DFT results

PET-OMat-S (machine-learned potential) run on Zn₅CdS₆ (P31m, #157) finished: heat of formation = -0.78 eV atom⁻¹
SevenNet-l3i5+D3(BJ) (machine-learned potential) run on Ga₆TeSe₅ (Cm, #8) finished: heat of formation = -0.51 eV atom⁻¹
PBEsol run on LiBi₂NbO₆ (Pm, #6) finished: heat of formation = -1.88 eV atom⁻¹
PET-OMat-S (machine-learned potential) run on Hf2Ta3C5 (Immm) finished: heat of formation = -0.82 eV atom⁻¹
r²SCAN run on Hf₂CoNi₃Si₄ (Cm, #8) (remark: doubtful: it includes the strain energy of another functional's geometry) finished: heat of formation = -0.74 eV atom⁻¹
r²SCAN run on Rb2O6IBr (R3m) finished: heat of formation = -0.88 eV atom⁻¹
WC run on C16 Zr₂Rh (remark: doubtful: it includes the strain energy of another functional's geometry) finished: heat of formation = -0.57 eV atom⁻¹
vdW-DF-cx run on WMoTeSe3, sheet (remark: doubtful: it includes the strain energy of another functional's geometry) finished: heat of formation = -0.36 eV atom⁻¹